Calculated properties

| Formula | Symmetry | Method | Energy of formation [eV/atom] |
|---|---|---|---|
| AgPdPtO4 | Imma | r2SCAN | -0.47 |
| CrNa3S6Ti2 | No. 12 | r2SCAN | -1.47 |
| As4LaSr2Zn2 | No. 12 | r²SCAN+rVV10 | -1.11 |
| BaSrLaBiO6 | P-1 | r2SCAN | -2.59 |